Computed values

compound, space group, case, functional, remark, result
wurtzite GaN, -, "Ge_Ga–Fᵢ center, charge +1, spin 1/2, about C1 symmetry, nucleus: N with 4 Ga at 1.94 to 1.97 Å, 2.74 Å from the atom with the most spin", DD-PBE0 on HSE06 geometries, this charge is never the stable one, ¹⁴N Fermi contact hyperfine constant 13.7 MHz; axial part b of the ¹⁴N hyperfine interaction (A∥ = a_iso + 2b) 4.38 MHz; ¹⁴N quadrupole coupling constant e²qQ/h 0.22 MHz; Voronoi atomic spin population ρ 0.080 electrons
wurtzite AlN, -, "point defect Pt_Al, charge -2, spin 1/2, about C1 symmetry, nucleus: N with 4 Al at 1.88 to 1.91 Å, 3.21 Å from the atom with the most spin", HSE, -, ¹⁴N Fermi contact hyperfine constant 6.80 MHz; axial part b of the ¹⁴N hyperfine interaction (A∥ = a_iso + 2b) 1.04 MHz; Voronoi atomic spin population ρ 0.022 electrons; Ns↑ − Ns↓ in the atom's PAW sphere 0.002 electrons; p contribution to the site's PAW-sphere spin magnetisation 0.012 electrons
cubic In₂O₃, -, "Mo_In–N_O center, charge +1, spin 1/2, on the In site with 6 O at a mean 2.19 Å, about C1 symmetry, nucleus: N with 1 Mo at 1.76 Å and 3 In at 2.25 to 2.46 Å, part of the defect, 1.76 Å from the atom with the most spin", HSE, -, ¹⁴N Fermi contact hyperfine constant -5.35 MHz; axial part b of the ¹⁴N hyperfine interaction (A∥ = a_iso + 2b) 2.02 MHz; ¹⁴N quadrupole coupling constant e²qQ/h -1.56 MHz; η_EFG 0.26; Voronoi atomic spin population ρ -0.065 electrons; Ns↑ − Ns↓ in the atom's PAW sphere -0.003 electrons
beta-Si3N4, P63/m, "Rh on Si's site, charge -2, spin 3/2, about Cs symmetry, nucleus: N with 2 Si at 1.65 Å and 1 Rh at 2.07 Å, 2.07 Å from the atom with the most spin", HSE, -, ¹⁴N Fermi contact hyperfine constant 12.3 MHz; axial part b of the ¹⁴N hyperfine interaction (A∥ = a_iso + 2b) 1.11 MHz; ¹⁴N quadrupole coupling constant e²qQ/h -1.75 MHz; η_EFG 0.20; Voronoi atomic spin population ρ 0.136 electrons; Ns↑ − Ns↓ in the atom's PAW sphere 0.013 electrons
o-HfO₂, #29, "N_O–Sc_Hf center, charge +1, spin 1/2, on the O site with 3 Hf at a mean 2.10 Å, about C1 symmetry, nucleus: N with 1 O at 1.39 Å, 1 Sc at 2.08 Å and 1 Hf at 2.19 Å, part of the defect and with the most spin", r2SCAN on HSE06 geometries, the electron may be partly the host's own; in a test radical the isotropic part was over 25% off the all-electron value, ¹⁴N Fermi contact hyperfine constant 54.4 MHz; axial part b of the ¹⁴N hyperfine interaction (A∥ = a_iso + 2b) 40.2 MHz
diamond-cubic Ge, Fd-3m, "Ga on Ge's site next to N on Ge's site, at the measured lattice, charge -1, spin 1/2, about C3v symmetry, nucleus: N with 3 Ge at 2.08 Å and 1 Ga at 2.14 Å, part of the defect, 2.08 Å from the atom with the most spin", r2SCAN on HSE06 geometries, the cell is far too small for this state; sensitive to the k-mesh; in a test radical the isotropic part was over 25% off the all-electron value, ¹⁴N Fermi contact hyperfine constant 135 MHz; axial part b of the ¹⁴N hyperfine interaction (A∥ = a_iso + 2b) 1.14 MHz
h-BN, #194, "B_N–Be_B center, at the measured lattice, charge 0, spin 1/2, about Cs symmetry, nucleus: N with 3 B at 1.45 to 1.47 Å, 2.51 Å from the atom with the most spin, mean of 2 alike", HSE, -, ¹⁴N Fermi contact hyperfine constant 0.05 MHz; axial part b of the ¹⁴N hyperfine interaction (A∥ = a_iso + 2b) 1.01 MHz; Voronoi atomic spin population ρ 0.016 electrons; p contribution to the site's PAW-sphere spin magnetisation 0.009 electrons
rutile SnO2, P42/mnm, "N on O's site next to N on O's site, charge 0, spin 1, about C2h symmetry, nucleus: N with 3 Sn at 2.10 to 2.11 Å, part of the defect and with the most spin, mean of 2 alike", r2SCAN on HSE06 geometries, in a test radical the isotropic part was over 25% off the all-electron value, ¹⁴N Fermi contact hyperfine constant 29.1 MHz; axial part b of the ¹⁴N hyperfine interaction (A∥ = a_iso + 2b) 20.7 MHz